rhombohedral Bi$_{2}$CaMg$_{4}$Sn (R$\bar{3}$m, #166), temperature: 900, bands: hse06, carriers: electrons, doping: 19 | strained cells' levels (r2SCAN, without spin-orbit coupling) | electron DP constant 4.1 eV
SrPb4Se5 (I4/m), temperature: 600, bands: hse06, carriers: electrons, doping: 19 | strained cells' levels (r2SCAN, without spin-orbit coupling) | electron DP constant 1.2 eV
cubic CdGa$_{12}$K$_{4}$P$_{4}$Sb$_{6}$ (I$\bar{4}$3m, #217), temperature: 900, bands: hse06, carriers: electrons, doping: 19 | strained cells' levels (r2SCAN, without spin-orbit coupling) | electron DP constant 1.5 eV
rhombohedral AsBaGeSbSn (R3m, #160) | strained cells' levels (r2SCAN, without spin-orbit coupling) | electron DP constant 4.3 eV
ScInSe2 (R-3m), temperature: 300, bands: hse06, carriers: electrons, doping: 19 | strained cells' levels (r2SCAN, without spin-orbit coupling) | electron DP constant 1.6 eV
α-germanium telluride, temperature: 900, bands: hse06, carriers: electrons, doping: 19 | strained cells' levels (r2SCAN, without spin-orbit coupling) | electron DP constant 2.7 eV
HgZnSnTe4 (I-4), temperature: 600, bands: hse06, carriers: electrons, doping: 19 | strained cells' levels (r2SCAN, without spin-orbit coupling) | electron DP constant 1.3 eV
cubic Cu$_{6}$NbTaTe$_{8}$ (F$\bar{4}$3m, #216), temperature: 900, bands: hse06, carriers: electrons, doping: 19 | strained cells' levels (r2SCAN, without spin-orbit coupling) | electron DP constant 1.8 eV
orthorhombic As$_{2}$Ge$_{2}$Se (Cmc2$_{1}$, #36), temperature: 600, bands: hse06, carriers: electrons, doping: 19 | strained cells' levels (r2SCAN, without spin-orbit coupling) | electron DP constant 1.5 eV
tetragonal Cu$_{2}$HgSiTe$_{4}$ (I$\bar{4}$2m, #121), temperature: 600, bands: hse06, carriers: electrons, doping: 19 | strained cells' levels (r2SCAN, without spin-orbit coupling) | electron DP constant 4.5 eV
tetragonal Al$_{2}$AuCuTe$_{4}$ (I$\bar{4}$2m, #121), temperature: 600, bands: hse06, carriers: electrons, doping: 19 | strained cells' levels (r2SCAN, without spin-orbit coupling) | electron DP constant 6.0 eV
tetragonal Bi$_{4}$O$_{8}$TeY$_{2}$ (P4/mmm, #123), temperature: 900, bands: hse06, carriers: electrons, doping: 19 | strained cells' levels (r2SCAN, without spin-orbit coupling) | electron DP constant 3.5 eV
orthorhombic NbRbSe$_{3}$ (P2$_{1}$2$_{1}$2$_{1}$, #19), temperature: 600, bands: hse06, carriers: electrons, doping: 19 | strained cells' levels (r2SCAN, without spin-orbit coupling) | electron DP constant 1.8 eV
rhombohedral Ge$_{4}$SnTe$_{5}$ (R3m, #160), temperature: 600, bands: hse06, carriers: electrons, doping: 19 | strained cells' levels (r2SCAN, without spin-orbit coupling) | electron DP constant 2.9 eV
monoclinic AsAu$_{2}$SbTe$_{2}$ (Cc, #9), temperature: 600, bands: hse06, carriers: electrons, doping: 19 | strained cells' levels (r2SCAN, without spin-orbit coupling) | electron DP constant 2.1 eV
Cu2BeGeTe4 (I-4) | strained cells' levels (r2SCAN, without spin-orbit coupling) | electron DP constant 3.9 eV
tetragonal Ag$_{2}$BeGeTe$_{4}$ (I$\bar{4}$, #82), temperature: 300, bands: hse06, carriers: electrons, doping: 19 | strained cells' levels (r2SCAN, without spin-orbit coupling) | electron DP constant 3.6 eV
monoclinic CuInMgTe$_{3}$ (Cm, #8) | strained cells' levels (r2SCAN, without spin-orbit coupling) | electron DP constant 4.4 eV
tetragonal CaSn$_{4}$Te$_{5}$ (I4/m, #87), temperature: 600, bands: hse06, carriers: electrons, doping: 19 | strained cells' levels (r2SCAN, without spin-orbit coupling) | electron DP constant 2.5 eV
cubic C$_{3}$Sc$_{4}$ (I$\bar{4}$3d, #220) | strained cells' levels (r2SCAN, without spin-orbit coupling) | electron DP constant 3.6 eV
tetragonal C$_{2}$NiSr (P4$_{1}$, #76), temperature: 600, bands: hse06, carriers: electrons, doping: 19 | strained cells' levels (r2SCAN, without spin-orbit coupling) | electron DP constant 1.0 eV
Hg2W3MoSe6S2 (P-3m1), temperature: 600, bands: hse06, carriers: electrons, doping: 19 | strained cells' levels (r2SCAN, without spin-orbit coupling) | electron DP constant 1.4 eV
PbGeS2 (P21/c), temperature: 600, bands: hse06, carriers: electrons, doping: 19 | strained cells' levels (r2SCAN, without spin-orbit coupling) | electron DP constant 3.6 eV
rhombohedral As$_{2}$PtSr$_{3}$ (R$\bar{3}$c, #167), temperature: 600, bands: hse06, carriers: electrons, doping: 19 | strained cells' levels (r2SCAN, without spin-orbit coupling) | electron DP constant 1.9 eV